| Crystal | Space group | System | Functional | Remark | Result | lab value |
|---|---|---|---|---|---|---|
| amorphous mixed oxide of indium, gallium and zinc in the atomic proportions 2:1:3 | - | Zn atom (bonded to 3 O; 3.78 Å from the defect) at an O vacancy (charge 0; the missing O was bonded to 1 Ga and 2 Zn; nearest metals Ga at 1.4 Å, Zn at 1.5 Å, Zn at 2.1 Å, Zn at 3.1 Å and In at 3.5 Å) | r²SCAN | such values missed their lab check; a learned potential made the glass | electric quadrupole interaction constant C_Q(⁶⁷Zn) 51.6 MHz; EFG tensor asymmetry 0.06 | - |
| cubic diamond (C) | - | complex of a substitutional Sn dopant and a vacancy ($\mathrm{Sn_{C}}$–$\mathrm{V_{C}}$), charge +1, spin 1/2, about C2h symmetry, nucleus: C with 3 C at 1.51 to 1.52 Å and 1 Sn at 2.10 Å, 2.85 Å from the atom with the most spin, mean of 4 alike | PBEsol on HSE06 geometries | not a gapped ground state in this method | ¹³C isotropic hyperfine parameter a$_{iso}$ 18.8 MHz; anisotropic ¹³C HFC A$_{aniso}$ (A∥ = A$_{iso}$ + 2A_aniso) 8.98 MHz; net spin within the atom's Voronoi cell 0.075 electrons | - |
| one N atom on free-standing monolayer 1H-WS2 with two S vacancies, one in each face and as close as they can be | - | - | r2SCAN+rVV10 | bonds of the sheet break open; only between two bound sites, not for getting free; leaving the opening costs more | ZPE correction to the penetration barrier, from the adsorbed state -0.03 eV | - |
| bare Cu(111) | - | N atom (in NH2; bonded to 2 H, and to 2 Cu of the surface; one of 2 alike) of the adsorbed product of the step N2H4 → NH2* + NH2* (N2H4 dissociates at its N-N bond), coverage 1.14 per nm² | r2SCAN on r2SCAN+rVV10 geometries | the product may have lower forms | Bader effective charge of nitrogen in the ground state -1.25 e; q$_{Bader}$(N) with the core hole (hole charge included) -1.23 e; core-hole-induced increase in the adsorbate's Bader electron count (overestimates CT) 0.57 | - |
| Ni$_2$AuSn$_4$ | R$\bar{3}$m | monocrystalline with (10$\bar{1}$1) top facet, current flow along [$\bar{1}$2$\bar{1}$0], zero surface specularity | r2SCAN + a Boltzmann size-effect model | not checked against measurements; its bulk resistivity comes from a calculation that missed its lab check | ρ$_{film}$ (5 nm, 295 K) 20.5 μΩ-cm; ρ$_{film}$ (10 nm, 295 K) 14.3 μΩ-cm; ρ$_{film}$ (20 nm, 295 K) 11.0 μΩ-cm | - |
| aqueous cleavage of the Si-Si bond of SiH$_2$-Si on an edge of a ten-atom silicon cage capped with H, as on a (100) face (a cluster model of silicon), by water (helped by H$_3$PO$_4$) | - | reactants plus 3 explicit H2O, etchant conc. 1 M, direct non-adduct route | r2SCAN-D4/SMD//B3LYP-D4 | this method missed its lab check | free energy of the pre-reaction complex with respect to the isolated reactants at 25 °C 36.6 kJ mol⁻¹; Gibbs energy of the first transition state relative to the separated reactants, Si-O forms, Si-Si breaks and 2 H transfers, 25 °C 125.7 kJ mol⁻¹; Gibbs free energy of the intermediate (bond cleaved, new group on the central atom) relative to the separated reactants at 25 °C 106.1 kJ mol⁻¹; G(TS2, 2 H transfers) − G(separated reactants) at 25 °C 109.1 kJ mol⁻¹; ΔG(separated reactants → product complex) at 25 °C -12.6 kJ mol⁻¹ | - |
| TiSi$_2$O$_6$ glass | - | one N2 molecule, at one cell's bottleneck, in a ring of 3 Ti, 3 Si and 6 O atoms, centred 2.08 Å from the nearest atom of the undisturbed glass, closest contact N to O 2.59 Å | PBE0-D3(BJ) on r2SCAN+rVV10 geometries | not checked against measurements; a learned potential made the glass | gas permeation barrier, taken as the maximum insertion energy along the easiest path through the glass with respect to the free gas 1.25 eV; overall diffusion barrier along the optimal minimum-energy path (MEP) through the glass, referenced to the lowest-energy site 1.56 eV | - |
| aqueous-phase hydrolysis of the Al-O linkage by H$_3$O⁺ in the Al(OH)$_2$(H$_2$O)-OAl(OH)$_2$(H$_2$O) cluster representing Al$_2$O$_3$ | - | reactants plus 3 explicit H2O, etchant conc. 1 M, hydrolysis route | PBE0-D3(BJ)/SMD//B3LYP-D4 | this method missed its lab check; includes the metal's uptake of water; the metal may hold too few waters; forms with a further bridge, which can be much lower, were left out | ΔG(separated reactants → product complex) at 25 °C -20.6 kJ mol⁻¹ | - |
| a shorted capacitor of wurtzite AlN (0001) between Pt(111) electrodes | - | 8 cation planes thick, fcc Pt strained to fit the film, abrupt single-domain model, with 1/3 N added for each outermost cation at its top interface, polarized away from the top interface, at the interface that the polarization points away from | r2SCAN+rVV10 | not checked against measurements; an electrode reconstructed | out-of-plane separation Δz between the film's outermost cations and the electrode's terminating plane 2.96 Å; Δz$_{buckling}$ (first electrode layer) 0.75 Å; Bader charge summed over the near half of the electrode, per interface area 2.49 e/nm²; mean N Bader charge (outermost N sites of the film) -1.52 e; maximum vertical offset Δz of the film's N from its outermost cations (positive toward the electrode) 1.91 Å | - |
| CoSi | P2$_1$3 | isolated 1.77 nm thick (111) slab, asymmetric slab of 28 atomic layers, Co-terminated top surface cut 0.71 Å above the next Si layer, T = 300 K, transport along [1$\bar{2}$1] | RPBE on rescaled r2SCAN geometries | not checked against measurements; functionals differ widely on its moments | ballistic conductance per unit width 2.97 G₀/nm; Sharvin conductance per unit area 0.128 ×10¹⁵ S/m²; Sharvin conductance per unit area relative to the bulk value 1.68; σ/σ$_{bulk}$ (same constant τ) 1.23; majority-spin fraction of the ballistic conductance 33 % | - |
| SiO$_2$(101) (α-cristobalite, 4.9 single silanols/nm²) | - | band of the rock of CH3 bonded to N (the highest in wavenumber of 3 such; 3 modes per cell) at the reacting site after the step O-SiMe3* + Sn(NMe2)4 → O-Sn(NMe2)3* + SiMe3(NMe2) (earlier: SiMe3(NMe2) binds at O-H and loses NMe2 as HNMe2), cell covering 1.6 square nanometres | GGA-PBEsol | not checked against measurements; the product may have lower forms; rough, from few k-points | integrated IR absorption intensity per cell, summed over both in-plane polarisations 7.0 km/mol | - |
| wurtzite AlN | P63mc | Li on Al's site next to Sc on Al's site, charge +1, spin 3/2, about Cs symmetry, nucleus: N with 3 Al at 1.89 to 1.92 Å and 1 Li at 2.07 Å, 3.53 Å from the atom with the most spin, mean of 2 alike | HSE | - | smallest-magnitude principal value of the ¹⁴N hyperfine tensor -4.84 MHz; intermediate-magnitude principal value of the ¹⁴N hyperfine tensor -4.92 MHz; ¹⁴N HFC tensor principal value of greatest magnitude 28.8 MHz; core contribution to A$_{iso}$(¹⁴N) -11.2 MHz | - |
| HfZrO$_4$ | Pc | complex of Y replacing Hf and H in an interstitial position ($\mathrm{Y_{Hf}}$–$\mathrm{H_{i}}$), ordered alloy, lowest-energy configuration for each charge state | HSE | the supercell may bias an open shell's anisotropy; not checked against measurements | change in formation energy per unit tensile biaxial strain in the (001) plane for charge state +1 with the Fermi level at the valence band maximum -148 meV/%; strain derivative of the defect formation energy under uniaxial tension along [100], charge state +1, Fermi level at the VBM -28 meV/% | - |
| the reaction Ni(CH2CHCH2)(Cp)* → Ni(CH2CHCH)(Cp)* + H* on Al-terminated NiAl(100) | - | - | rev-vdW-DF2 | this method missed its lab check; the barrier may be too low, as DFT didn't follow the whole path | E$_a$ from the adsorbed reactant 0.78 eV; transition-state energy referenced to the vapour-phase reactant -2.91 eV | - |
| baddeleyite-type HfO$_2$ | - | complex of Ba replacing Hf and F replacing O ($\mathrm{Ba_{Hf}}$–$\mathrm{F_{O}}$), charge 0, spin 1/2, on the O site with 3 Hf at a mean 2.08 Å, about C1 symmetry, nucleus: Hf with 7 O at 1.98 to 2.36 Å, 2.27 Å from the atom with the most spin | PBEsol on HSE06 geometries | this charge is never the stable one | net spin within the atom's Voronoi cell -0.009 electrons | - |
| MoSi$_2$ | I4/mmm | vacancy-mediated migration of Y, substituting for Mo, as a complex with a vacant Mo site | r²SCAN | not checked against measurements; an upper bound; activation energies built on it missed their lab check | in-plane migration barrier, (001) plane 5.53 eV; upper bound on the 3D migration barrier 8.54 eV; energy of the highest solute–vacancy exchange transition state above the lowest-energy solute–vacancy pair 5.45 eV | - |
| gaseous SnMe3(SiMe3) | - | name: trimethyl(trimethylsilyl)tin | binary-encounter-Bethe (BEB) theory on G0W0 levels//ωB97X-D3(BJ) | not checked against measurements | k$_{ion}$ (Maxwellian electrons, k$_{BT}$ = 2 eV) 8.9e-16 m³/s; k$_{ion}$ (Maxwellian electrons, k$_{BT}$ = 3 eV) 6.8e-15 m³/s; k$_{ion}$ (Maxwellian electrons, k$_{BT}$ = 5 eV) 4.2e-14 m³/s; k$_{ion}$ (Maxwellian electrons, k$_{BT}$ = 10 eV) 2.1e-13 m³/s | - |
| NiSi2 | Fm-3m | interstitial W next to a vacancy of Si, in a hole beside the vacant site | RPBE | not checked against measurements; the real crystal may never be dilute in its defects | formation energy relative to that of W on Si's site -0.74 eV; formation energy relative to the most stable W site in the extreme Ni-rich limit, where a native defect has zero formation energy 0.00 eV; formation energy relative to the most stable W site in the extreme Si-rich limit, where a native defect has zero formation energy 1.53 eV; relative formation energy of W (most stable site = 0) at chemical potentials midway between the two limits 0.55 eV | - |
| PtAl2 | Fm-3m | C on Pt's site | RPBE | not checked against measurements; a lower pair with a displaced host atom isn't counted | formation energy relative to the most stable C site in the extreme Pt-rich limit, where a native defect has zero formation energy 0.10 eV | - |
| ZrC(210) surface | Fm$\bar{3}$m | 15.8 Å thick slab, stepped cut, 4.71 × 10.54 Å surface cell | r²SCAN | - | workfunction 3.82 eV | ZrC (Fm-3m): work function = 3.8 eV |
| bare Cu$_2$O (111) substrate | - | O atom (bonded to C, and to 2 Cu of the surface) of intact adsorbed Mo(CO)6, adsorbed at an areal density of 0.81/nm² | r2SCAN on r2SCAN+rVV10 geometries | another termination may be more stable; the surface is metastable, as it has a lower form; partly dissociated, with a bond stretched by over 18%; includes a rearrangement of the slab; a bond of the surface opens | Bader effective charge of oxygen in the ground state -1.19 e | - |
| reaction Rh(CH2CHCHCH2)(Cp)* → Rh(Cp)* + CH2CHCHCH2* on Rh(211) precovered with 7.9 O per nm² | - | 1.78 nm² of surface per periodic cell | r2SCAN+rVV10//rev-vdW-DF2 | the same calculation in rev-vdW-DF2 missed its lab check on clean surfaces' barriers; the surface itself rearranges; the layer rearranges into a higher form than its reference, and a lower one may exist; only an estimate, as no saddle converged; the slab's lower magnetic state isn't used | E$_a$ from the adsorbed reactant 0.35 eV; transition-state energy referenced to the vapour-phase reactant -1.98 eV | - |
| H-terminated Si$_{0.5}$Ge$_{0.5}$(100)-(2×1) with one H per dimer atom | - | etch step H(g) → H (on the site's neighbour Si), with the surface's Ge-Si parted (the first reaction of H• near the Si-Si back bond of (*GeH)(*Si)2SiH), near the site: one Si that starts bonded to Si at 2.35, Ge at 2.38, Ge at 2.40 and Ge at 2.41 Å, 1.22 nm² cell | HSE06-D3(BJ)//r2SCAN+rVV10 | its k-points omit Γ, so the gap may be too wide; one random arrangement of the alloy | calculated HOMO–LUMO gap of the thin slab before the step, including surface states 2.07 eV; slab HOMO energy vs. vacuum before the reaction step -5.27 eV; pre-reaction lowest unoccupied energy level of the slab with respect to vacuum -3.20 eV; calculated E$_g$ of the thin slab with adsorbed products, surface states included 0.81 eV | - |
| second transition state in the aqueous cleavage of the Si-H bond of SiH3-H by F⁻ with NH4⁺ | - | 3 further explicit waters, etchant at 1 mol/L, its parts already together, associative path; at this point: Si-H breaks and H transfer | ωB97M-V/SMD//B3LYP-D4 | - | WBI of the Si–H bond to the leaving group 0.30; intrinsic atomic orbital (IAO) charge on the Si center 0.93 e; IAO partial charge of the leaving hydrogen atom -0.22 e | - |
| the aqueous cleavage of the Si-C bond of SiF3-CH2SiH3 (a cluster model of SiC or SiCO) by two HF | - | 3 further explicit waters, etchant at 1 mol/L, its parts already together, associative path | LC-ωPBE-D3(BJ)/SMD//B3LYP-D4 | this method missed its lab check | largest free energy barrier at 25 °C measured from the reactants or any preceding minimum 142.7 kJ mol⁻¹; log10 of the Eyring rate constant per bond (s⁻¹) at 25 °C and 1 M preassociated etchant -12.2 | - |
| amorphous In-Ga-Zn oxide (In:Ga:Zn = 2:1:1) | - | O atom (neighbours Ga at 1.85 Å (which has 3 O), Zn at 1.93 Å (5 O), In at 2.07 Å (5 O); 2.33 Å from the defect) at an O vacancy (charge 0; the missing O was bonded to 1 In and 2 Ga; nearest metals Ga at 1.1 Å, Ga at 1.7 Å, In at 2.6 Å, In at 3.0 Å and Zn at 3.3 Å), 1 eV broadening, energy scale calibrated to ZnO's measured peak | LAK with a full core hole on r2SCAN geometries | such values missed their lab check; a learned potential made the glass | oxygen K-edge absorption peak energy (5th of 5 peaks) 545.3 eV | - |
| amorphous InGaZnO4 with 6.9 OH per nm² | - | gain peak (mostly the Si-H stretch of SiH3 bonded to O; the 2nd highest in wavenumber of 3 such) in the infrared difference spectrum (after less before, reacting groups only, field normal to the surface, 20 cm-1 line width) of the step O-H* + SiH3(NiPr2) → O-SiH3* + HNiPr2, 1.2 nm² cell | r2SCAN+rVV10 | not checked against measurements; one small patch, and a learned potential made the glass; the product may have lower forms | infrared intensity per cell of a single line as high as the gain peak 32 km/mol | - |
| fluorinated rutile SnO2(110), with 9.3 F per nm² | - | reaction Sn* + 4 F* + 4 Zn(C2H5)2(g) → Sn vacancy + Sn(C2H5)4(g) + 4 ZnF(C2H5)(g) at a top Sn atom (originally bonded to 5 O and 1 F), 1.29 nm² cell | ωB97M-V//r2SCAN+rVV10 | r2SCAN+rVV10 missed its lab check on which materials etch; sensitive to the slab's thickness | ΔE$_{rxn}$ per atom removed (overall reaction) 4.03 eV | - |
| reaction [Zr(C$_2$H$_3$O$_2$)(OH)(H$_2$O)$_5$]²⁺ + C$_2$H$_4$O$_2$ ⇌ [Zr(C$_2$H$_3$O$_2$)$_2$(H$_2$O)$_4$]²⁺ + 2 H$_2$O in aqueous solution | - | ligand, in any protonation state: acetate | DLPNO-CCSD(T)/CBS//B3LYP-D4 plus ωB97M-V/SMD solvation with no outer waters | not checked against measurements, and ωB97M-V/SMD's mean absolute error on binding constants is 9.3 log units | decadic logarithm of K$_{eq}$ at 25 °C 2.8 | - |
| Os$_2$Al$_3$ | I4/mmm | - | PBEsol on rescaled r2SCAN geometries | - | DOS_bulk(E$_F$) 0.339 states/(eV atom) | - |
| the reaction Al(CH3)2* → Al(CH3)* + CH3* on Al/Rh-terminated RhAl(110) precovered with 9.9 Al per nm² | - | 1.01 nm² cell | rev-vdW-DF2 | the saddle is mainly another motion than the bond's breaking | transition-state Al–C bond length for the bond being broken 2.05 Å; ν‡ (magnitude of the imaginary frequency, fixed slab) 54 cm-1; net charge on the adsorbate at the saddle point (Bader partitioning) 0.32 e; ZPE correction to E$_a$,fwd -0.02 eV | - |
| GaN | P63mc | ordered alloy with Sc on 1 of 6 Ga sites, wurtzite structure, neutral Ga5ScN6 cell of symmetry P31m, in shear on (10-10) along [-12-10], other stresses relaxed | r²SCAN | - | shear component of the Cauchy stress at an imposed shear strain of 1.4% 1.25 GPa; shear component of the Cauchy stress at an imposed shear strain of 3.5% 3.07 GPa; shear component of the Cauchy stress at an imposed shear strain of 7% 5.96 GPa; shear component of the Cauchy stress at an imposed shear strain of 10.5% 8.59 GPa; shear component of the Cauchy stress at an imposed shear strain of 14% 10.9 GPa; shear component of the Cauchy stress at an imposed shear strain of 17.5% 12.6 GPa | - |